r²SCAN gives the (Mg_{Hf} + Mg_{Hf}) complex in monoclinic HfO2 (remark: the host may rearrange around Mg_Hf–Mg_Hf(0); the host may rearrange around Mg_Hf–Mg_Hf(-1)) a (0/1-) thermodynamic transition level above the valence band edge of 0.33 eV.

PBE0 predicts that Al on Zr's site next to interstitial H in monoclinic ZrO2 [P21/c] has a (1+/0) thermodynamic transition level above the valence band edge of 0.91 eV and a (0/2-) thermodynamic transition level above the valence band edge of 4.73 eV.

r²SCAN predicts that As on Ge's site next to As on Ge's site in rutile GeO2 [P42/mnm] (remark: at or just beyond a band edge in HSE06) has a (0/2-) thermodynamic transition level above the valence band edge of 3.15 eV.

r²SCAN+rVV10 with HSE06 band edges predicts that Br vacancy in Nb3SBr7 [P3m1] (site 3d at 0.5 0.5 0.23) (remark: further charges may be stable) has a (1+/1-) thermodynamic transition level above the valence band edge of 1.34 eV and a (1+/1-) thermodynamic transition level below the conduction band edge of 0.27 eV.

r²SCAN with HSE06 band edges gives the point defect Li_{Ca} in Ca2SiB2O7 [P-421m] (remark: further charges may be stable) a (0/1-) thermodynamic transition level above the valence band edge of 2.01 eV and a (0/1-) thermodynamic transition level below the conduction band edge of 5.71 eV.

r²SCAN with HSE06 band edges predicts that the point defect V_{Pb} in PX-phase PbTiO3 (remark: further charges may be stable) has a (1+/2-) thermodynamic transition level above the valence band edge of 0.82 eV and a (1+/2-) thermodynamic transition level below the conduction band edge of 2.69 eV.

HSE06 predicts that the point defect Al_{Sn} in Mg4SnSe6 [Cc] has a (1+/1-) thermodynamic transition level above the valence band edge of 0.82 eV and a (1+/1-) thermodynamic transition level below the conduction band edge of 1.86 eV.

r²SCAN with HSE06 band edges predicts that B on O's site in Dy2O3 [Ia-3] (remark: further charges may be stable; 4f levels left out) has a (1-/2-) thermodynamic transition level above the valence band edge of 5.19 eV, a (1-/2-) thermodynamic transition level below the conduction band edge of 0.29 eV, a (2-/3-) thermodynamic transition level above the valence band edge of 5.32 eV and a (2-/3-) thermodynamic transition level below the conduction band edge of 0.17 eV.

HSE06 gives the (V_{O} + Ga_{Sn}) complex in rutile SnO2 (remark: at or just beyond a band edge in HSE06) a (1+/0) thermodynamic transition level above the valence band edge of 2.89 eV and a (1+/0) thermodynamic transition level below the conduction band edge of -0.05 eV.

DD-RSH-CAM predicts that Li on Ca's site in CaMg2As2 [P-3m1] has a (0/1-) thermodynamic transition level above the valence band edge of 0.03 eV and a (0/1-) thermodynamic transition level below the conduction band edge of 2.08 eV.

r²SCAN gives Al on Ga's site next to N on O's site in InGaZnO4 [P2/m] (an ordered alloy) (remark: Al_Ga–N_O(+5) may not be converged; Al_Ga–N_O(+4) has rearranged away from the named sites; Al_Ga–N_O(+4) may not be converged) a (5+/4+) thermodynamic transition level above the valence band edge of -0.74 eV.

HSE06 gives the point defect V_{O} in PtO2N2 [R-3m] a (0/1-) thermodynamic transition level above the valence band edge of 2.12 eV, a (0/1-) thermodynamic transition level below the conduction band edge of 1.23 eV, a (1-/2-) thermodynamic transition level above the valence band edge of 3.19 eV and a (1-/2-) thermodynamic transition level below the conduction band edge of 0.16 eV.

r²SCAN with HSE06 band edges gives the point defect Mo_{i} in rhombohedral BaTiO3 [R3m] (remark: further charges may be stable) a (2+/1+) thermodynamic transition level above the valence band edge of 2.98 eV, a (2+/1+) thermodynamic transition level below the conduction band edge of 0.98 eV, a (1+/0) thermodynamic transition level above the valence band edge of 3.68 eV, a (1+/0) thermodynamic transition level below the conduction band edge of 0.28 eV, a (0/1-) thermodynamic transition level above the valence band edge of 3.81 eV and a (0/1-) thermodynamic transition level below the conduction band edge of 0.15 eV.

HSE06 predicts that the point defect Zn_{i} in ordered Cd0.125Zn0.875Se [F-43m] (remark: further charges may be stable) has a (2+/1+) thermodynamic transition level above the valence band edge of 2.13 eV, a (2+/1+) thermodynamic transition level below the conduction band edge of 0.08 eV, a (1+/0) thermodynamic transition level above the valence band edge of 2.19 eV and a (1+/0) thermodynamic transition level below the conduction band edge of 0.02 eV.

r²SCAN with HSE06 band edges gives the point defect V_{Se} in Cu3GaAl2Se6 [C2] (4c lattice site at (0.08, 0.12, 0.17) in reduced coordinates) a (2+/0) thermodynamic transition level above the valence band edge of 0.35 eV, a (2+/0) thermodynamic transition level below the conduction band edge of 1.56 eV, a (0/1-) thermodynamic transition level above the valence band edge of 1.37 eV, a (0/1-) thermodynamic transition level below the conduction band edge of 0.54 eV, a (1-/2-) thermodynamic transition level above the valence band edge of 1.78 eV and a (1-/2-) thermodynamic transition level below the conduction band edge of 0.14 eV.

HSE06 predicts that the point defect V_{Hg} in HgCd2O3 [R-3m] (remark: further charges may be stable) has a (2+/1+) thermodynamic transition level above the valence band edge of 0.16 eV and a (2+/1+) thermodynamic transition level below the conduction band edge of 1.16 eV.

HSE06 gives the point defect V_{As} in ordered In0.5Al0.5As [R3m] (Wyckoff position 3a (0, 0, 0.62)) a (1+/0) thermodynamic transition level above the valence band edge of 0.65 eV, a (1+/0) thermodynamic transition level below the conduction band edge of 0.73 eV, a (0/1-) thermodynamic transition level above the valence band edge of 0.84 eV and a (0/1-) thermodynamic transition level below the conduction band edge of 0.55 eV.

HSE06 predicts that the point defect In_{Cd} in Cd3TeS2 [Fdd2] (Wyckoff position 16b at (0.02, 0.08, 0.51)) has a (1+/0) thermodynamic transition level above the valence band edge of 1.65 eV and a (1+/0) thermodynamic transition level below the conduction band edge of 0.02 eV.

DD-RSH-CAM gives the point defect V_{P} in Zn2SnSiP4 [I-4] a (1+/0) thermodynamic transition level above the valence band edge of 0.87 eV, a (1+/0) thermodynamic transition level below the conduction band edge of 1.16 eV, a (0/1-) thermodynamic transition level above the valence band edge of 1.31 eV and a (0/1-) thermodynamic transition level below the conduction band edge of 0.72 eV.

HSE06 gives the point defect V_{P} in YZnPO [R-3m] a (2-/3-) thermodynamic transition level above the valence band edge of 1.48 eV and a (2-/3-) thermodynamic transition level below the conduction band edge of 0.57 eV.

r²SCAN with HSE06 band edges predicts that the point defect Cl_{O} in Ba2GeO4 [P21/c] (reduced coordinates (0.3, 0.51, 0.07), position 4e) has a (1+/1-) thermodynamic transition level above the valence band edge of 4.17 eV and a (1+/1-) thermodynamic transition level below the conduction band edge of 1.66 eV.